Computed values

Calculations on the (101) orthorhombic intermetallic Mg<sub>5</sub>CrRh<sub>6</sub> surface (Immm, orthorhombic) (terminated by half a layer of Rh over 2 Mg, 2 Rh and MgCr) with DFT-r2SCAN yield an E<sub>surf</sub> of 1.9 J/m².